{"compound": "C2 O4 Si1", "space_group": "C2/c, monoclinic", "method": "LDA", "direction-averaged hole mass m_h (harmonic mean) [m0]": 3.198}